Computed values

When an ordered monolayer of the carboxylic acid C13H26O2 (R-COOH → RCOO* + H*, R = dodecyl, H* on a surface anion) on rutile GeO2, clean (110) surface (molecules packed at 4.2 per nm², 3 to a cell) is calculated with r²SCAN+rVV10 on rev-vdW-DF2 geometries (remark: this kind of calculation missed its lab check; sensitive to the slab's thickness; such changes were mostly too negative; protons moved, so the layer isn't quite the equation's product), the coating-induced vacuum level shift without band bending is -2.56 eV.
We ran LAK on r²SCAN geometries on an O atom (bonded to 4 Zn; 2.93 Å from the defect) at an O vacancy holding two H (charge 0; as two H on metals; the missing O was bonded to 4 Zn; nearest metals Zn at 1.9 Å, Zn at 1.9 Å, Zn at 2.3 Å, Zn at 2.4 Å and Zn at 3.1 Å) in amorphous In-Zn oxide (In:Zn = 1:5) (remark: such values missed their lab check; a learned potential made the glass) and found that its ¹⁷O QCC (C_Q) is 1.98 MHz.
We ran RPBE ΔSCF on r²SCAN+rVV10 geometries on an N atom (bonded to 2 C and Si, and to Cu of the surface) of intact adsorbed SiH2(NMe2)2 on adsorbate-free Cu(111) (surface concentration Γ = 1.14 nm⁻²) (remark: not checked against measurements) and found that its core-level N 1s binding-energy shift (relative to N bonded to 2 C and Si in gaseous SiH2(NMe2)2, after adding the adsorbate-free surface's work function) is -0.39 eV.
We ran harmonic transition-state theory on optB88-vdW//rev-vdW-DF2 on the reaction Al(CH3)3* → Al(CH3)2* + CH3* on Al-terminated Al3Ta(110) precovered with 8.6 Cl per nm² (1.4 nm² cell) (remark: the same calculation in rev-vdW-DF2 missed its lab check on clean surfaces' barriers; the surface itself rearranges; the layer rearranges into a lower form than its reference; the layer has a lower arrangement that the search missed; counts from the reactant's rearranged layer; the top may be too high, as its layer is in a higher form than the reactant's; may include a further rebuilding of the surface; only an estimate, as no saddle converged) and found that its log10 of the rate constant of the forward reaction in s⁻¹ at 200 °C is 2.3, its log10 of the rate constant of the forward reaction in s⁻¹ at 300 °C is 3.8 and its log10 of the rate constant of the forward reaction in s⁻¹ at 400 °C is 4.9.
We ran r²SCAN ΔSCF on sulfur at a substitutional site neighboring oxygen at a substitutional site in cubic diamond (carbon) (charge +2, atom: C with 3 C at 1.51 to 1.54 Å and 1 O at 1.52 Å, 1.5 Å from the defect) (remark: such values missed their lab check; one k-point can split like atoms by about 0.3 eV) and found that its C 1s core-level shift relative to the perfect crystal is 3.52 eV, its initial-state C 1s binding-energy shift with respect to the pristine crystal is 3.55 eV and its ΔE_B(C 1s) due to final-state effects (vs. the pristine host) is -0.03 eV.
We ran GGA-PBEsol on Ni3Al (Pm-3m) (L12 structure, in shear on (111) along [-1-12], other stresses relaxed) and found that its strain energy at 1.4% shear strain is 0.5 meV atom⁻¹, its strain energy at 3.5% shear strain is 2.9 meV atom⁻¹, its strain energy at 7% shear strain is 12.1 meV atom⁻¹, its strain energy at 10.5% shear strain is 28.4 meV atom⁻¹ and its strain energy at 14% shear strain is 51.8 meV atom⁻¹.
We ran r²SCAN on the complex of substitutional Ru_Mo with off-centre F_Mo in molybdenum (Im-3m, cubic) (cell with 108 lattice sites, actual separation 3.75 Å, nominal site separation 4.46 Å, 2 bridging host atoms, F 5-fold coordinated to Mo) and found that its relaxation volume change ΔV_rel on pairing is 0.2 Å3, its greatest distance moved by a host atom is 0.09 angstrom, its partial charge on ruthenium from Bader analysis is -0.83 e, its shortest Ru-Mo interatomic distance is 2.74 angstrom, its Ru off-site displacement is 0.01 angstrom and its partial charge on fluorine from Bader analysis is -0.79 e.
We ran DD-r²SCAN on an oxygen vacancy defect neighboring a carbon dopant on an aluminum site in corundum (aluminum(III) oxide) (total magnetic moment 0 μB for q = +1 and 1 μB for q = 0, metastable configuration at q = 0) (remark: one charge is never the lowest (negative U); such barriers missed their lab check, and real ones can be far lower) and found that its Marcus-theory energy barrier to electron capture, initial charge +1 is 1.03 eV and its ΔE_b for h⁺ capture (Marcus), initial charge state 0 is 2.32 eV.